formula, space group, method, remark, enthalpy of mixing ΔH_mix with respect to pure Fm-3m strontium and Fm-3m lead [meV/atom]
tetragonal Sr-Pb compound Sr₅Pb₃, "I4/mmm, no. 139", SCAN, doubtful: it includes the strain energy of another functional's geometry, -490.6